Computed values

Formula	Space group	Case	Theory	Remark	Result
NaLiZnTe2	P3m1, #156	+3% equibiaxial strain in (0001), other strain components zero	HSE06	-	electron effective mass 0.14 m₀
Sn3SSe2Te3	P3m1, #156	with the lattice vectors of Pt3SSe2Te3	rev-vdW-DF2	doubtful	average DOS within approximately ±0.2 eV of the Fermi level 0.394 states/eV per atom
ScTiAg4	P4/mmm, #123	-	PBEsol+DMFT	-	maximum PM-phase persistent d-shell moment 0.558 Bohr magnetons; largest instantaneous d-electron local moment 1.756 Bohr magnetons; quasiparticle mass enhancement 1/Z 1.568
ReTe2Cl12	P-1	-2.4% uniaxial strain along [001]	B1WC	-	total magnetic moment per atom 0.20 μ_B/atom
SnZrO3	Amm2, #38	-	r2SCAN	-	harmonic average of the effective mass of holes over crystal directions 0.575 m₀; median photon energy hν for optical transitions 6.588 eV
niobium hemicarbide	P-3m1, #164	-	PBEsol	without LO-TO splitting	top zone-centre optical mode 635 cm-1
Na2MnSiSe4	P-4	+1% biaxial strain in the (100) plane	PBEsol	-	average volume per atom 25.7 Å3/atom
WCo2Ni	P4/mmm, #123	-	BEEF-vdW	-	bulk modulus 257 GPa